Within r2SCAN+rVV10, an inhibitor layer of bis(dimethylamino)dimethylsilane (bound by SiMe2(NMe2)2 + H* → SiC4H12N* + C2H7N) on amorphous MoO₃ with 4.1 OH/nm² (model of the native oxide on Mo) (1.46 nm² slab cell, inhibitor loading 0.7 molecules/nm²) (remark: one patch of a glass that a learned potential made; this layer may not form) is found to have an average Si-O distance in the surface bonds of 1.72 angstrom, a mean fragment charge (Bader) for the largest adsorbed piece of a molecule of 0.97 e and a difference in cell dipole moment, inhibited minus uninhibited surface (positive if its positive end points outward) of 0.51 e Å.